First-principles data

1. BaLaAuS3 (space group Cmcm): HSE06 theoretical energy band gap 2.53 eV
2. Ca2MnTcN4 (space group Pmmn): r²SCAN Mn 3d electron count per atom (filled states) 5.3, Mn 3d-band center vs. VBM (occupied states) -3.46 eV, Tc 4d electron count per atom (filled states) 4.9, Tc 4d-band center vs. VBM (occupied states) -5.56 eV, N 2p electron count per atom (filled states) 4.3, N 2p-band center vs. VBM (occupied states) -4.44 eV
3. KCo2As2 (space group I4/mmm): r²SCAN elastic stiffness constant C11 122 GPa, elastic stiffness constant C12 36.7 GPa, elastic stiffness constant C13 32.1 GPa, elastic stiffness constant C33 62.0 GPa, elastic stiffness constant C44 29.0 GPa, elastic stiffness constant C66 63.4 GPa
4. Cu1 Rh2 V1 (space group Fm-3m): r²SCAN minimum rhodium–copper bond distance d_min 2.56 Å, minimum vanadium–rhodium bond distance d_min 2.56 Å
5. Ag4 Ba1 In2 (space group I4/mcm): r²SCAN (remark: metallic, and in good metals electrons carry most of the heat) K/G 3.21, longitudinal sound velocity v_L 3.33 km s⁻¹, transverse speed of sound 1.56 km s⁻¹, Debye sound velocity v_D 1.76 km s⁻¹, θ_D 182 K, amorphous limit of the lattice thermal conductivity 0.44 W/mK
6. Ca2 Cu1 N2 Rh1 (space group Pmmm): r²SCAN volume 15.8 Å³/atom
7. Cu3 La1 O12 Ti4 (space group Im-3): r2SCAN+U imaginary dielectric function ε_2 (interband only) at 3 eV 2.8, imaginary dielectric function ε_2 (interband only) at 5 eV 5.5
8. Cl4 I2 Rb2 Ru1 (space group C2/m): r2SCAN+rVV10 hole mass 15° off the ab-plane normal 3.1 m₀, m_h* along b 5.9 m₀, hole eff. mass (15° from a) 31 m₀
9. C14H16AuS6 (space group P-1): r2SCAN+rVV10 perceptual lightness L* 43, CIELAB a* 0.00, CIELAB b* (+ yellow, − blue) -7, colour coordinate C* (CIELAB) 7
10. Na1 Np1 O3 (space group Cc): r²SCAN formation enthalpy -2.93 eV atom⁻¹
11. Al4 Rh5 Ta1 (space group P4/mmm): r²SCAN mean atoms-in-molecules (AIM) charge on Ta 1.16 e, mean atoms-in-molecules (AIM) charge on Rh -1.91 e, mean atoms-in-molecules (AIM) charge on Al 2.10 e
12. Se3 Sr1 Y2 (space group P-3m1): r2SCAN+rVV10 shear modulus 34.4 GPa, Young's modulus of elasticity 88.7 GPa, Poisson's ratio 0.29, mass density 5.45 g/cc, bulk modulus 70.2 GPa, universal anisotropy factor A_U 3.1